Calculated properties

compound & space group & functional & bulk modulus [GPa] \\
\hline
PrSn2 & Cmmm, orthorhombic & DFT-r2SCAN & 55 \\